First-principles data

| Compound | System | Functional | Remark | off-center displacement of Ag [Å] |
|---|---|---|---|---|
| 4H-SiC | Ag replacing Si (Ag_Si), 4H polytype, hexagonal silicon site, q = -1, 2 unpaired spins | r2SCAN | rough, as its electronic state depends on the k-points | 0.04 |